Calculated properties

When Al4GaP2Sb3 in Imm2 is calculated with hybrid DFT (HSE06), the computed band-gap energy is 1.29 eV.
When the In2Sc6N (111) surface in Fm-3m (t_film = 15.4 Å) is calculated with DFT (r2SCAN), the mean NN distance is 2.414 Å, the film thickness measured between the outermost atomic centers is 13.05 Å and the separation of the closest pair of atoms is 2.179 Å.
When the ZnBeS2 (010) surface in Pmn2_1 (t_film = 14.5 Å) is calculated with TASK, the E_vac − E_CBM is 2.14 eV.
When TlLi2AsSeS3 in Cm is calculated with DFT (PBEsol), the mean atomic volume is 22.3 Å3/atom.
When a neutral Nb vacancy (14-fold site) in Nb3Ru4Ga in R-3m (32-atom cell, from the pure elements) is calculated with DFT (PBEsol), the E_f is 1.40 eV.
We ran r²SCAN+rVV10 on a neutral iron vacancy defect in InFe2Ba3O9 in P-3m1 (30 atoms per supercell) (remark: doubtful) and found that its spin polarization near the Fermi level is -34.21 % and its total spin magnetic moment of the cell is 8.406 Bohr magnetons.
We ran WC on La2YLuO6 in R3 (remark: doubtful: it includes the strain energy of another functional's geometry) and found that its formation energy referenced to the R-3 phases of LaLuO3 and LaYO3 is 0.277 meV atom⁻¹.
We ran DFT (PBEsol) on a gallium dopant on an iron site in Ni7Co2Fe2Mn in P4/mmm (1 out of 8) and found that its DOS near EF (about ±0.4 eV) is 0.976 states/eV per atom, its spin polarization near the Fermi level is -20.41 %, its total spin magnetic moment of the cell is 59.21 Bohr magnetons and its maximum local spin moment is 3.094 Bohr magnetons.
When Al substituting for Ga in Ti4GaSn in P-6m2 (1 in 6) is calculated with DFT (r2SCAN), the lattice parameter a is 4.625 Å, the length of lattice vector c is 5.558 Å, the ⟨d⟩ from the doped site to its 11 NNs is 2.879 Å and the ΔV/V (per-atom volumes) is 0.225 %.
When the PdAsS (001) surface in P2_13 (t_film = 11.8 Å) is calculated with hybrid DFT (HSE06) (remark: doubtful: this k-mesh is coarse for a metal), the VBM depth below vacuum is 5.37 eV.
When MnGaSi in I4/mmm is calculated with PET-OMat-S (machine-learned potential), the lowest optical-branch frequency at the BZ center (negative for an imaginary mode) is 79.84 cm-1.
We ran PET-OMAD-S (machine-learned potential) on CdCu2SiSSe3 in Cm and found that its lowest optical-branch frequency at the BZ center (negative for an imaginary mode) is 41.11 cm-1.
We ran hybrid DFT (HSE06) on the CoTiSi4 (11-20) surface in R-3m (t_film = 5.4 Å) and found that its work function φ is 4.51 eV.
When a (10-11) film of ZrB2 (about 13 Å thick, with Hf for the outermost Zr) is calculated with DFT (PBEsol), the computed band-gap energy is 0.00 eV.
When the Cu2Si (10-10) surface in P-62m (t_film = 15.9 Å) is calculated with DFT-LDA, the DOS near EF (about ±0.2 eV) is 0.278 states/eV per atom.
When the CuLa4Mg (101) surface in P4/mmm (t_film = 10.6 Å) is calculated with DFT (PBEsol), the work function φ is 2.90 eV.
When the (11-20) surface of Fe5Ge in P-3m1 (6.0 Å film) is calculated with hybrid DFT (HSE06), the DOS near EF (about ±0.2 eV) is 0.286 states/eV per atom, the spin polarization near the Fermi level is -13.16 % and the maximum local spin moment is 3.068 Bohr magnetons.
When the Ga3NP2 (100) surface in I-4m2 (t_film = 3.6 Å) is calculated with DFT (r2SCAN), the E_vac − E_CBM is 3.93 eV.
We ran rVV10 on a 2D sheet of TiHf3S5Se3 in Cm (1-layer-thick film) and found that its E_vac − E_CBM is 5.43 eV.
When the Au2YMg (110) surface in P4/mmm (t_film = 9.6 Å) is calculated with MS0, the surface energy γ is 0.92 J/m².
When Sc substituting for Ti in TiCu2 in Fd-3m (1 in 8) is calculated with hybrid DFT (HSE06), the DOS near EF (about ±0.4 eV) is 0.478 states/eV per atom, the spin polarization near the Fermi level is 0.28 %, the total spin magnetic moment of the cell is 17.53 Bohr magnetons and the maximum local spin moment is 1.708 Bohr magnetons.
We ran vdW-DF-C09 on the NiCo3 (11-20) surface in R-3m (t_film = 4.9 Å) and found that its DOS near EF (about ±0.2 eV) is 1.220 states/eV per atom, its spin polarization near the Fermi level is -74.91 % and its maximum local spin moment is 1.837 Bohr magnetons.
We ran OFR2 on a neutral Cd-on-Zn antisite in Mg2CdZnTe4 in Amm2 (48-atom cell, from the pure elements) (remark: doubtful: it includes the strain energy of another functional's geometry) and found that its E_f is -0.20 eV.
We ran DFT (PBEsol) on a neutral tin-on-silicon antisite defect (site 2 of 3) in SnSi3 in C2/m (32 atoms per supercell) and found that its DOS near EF (about ±0.4 eV) is 0.197 states/eV per atom.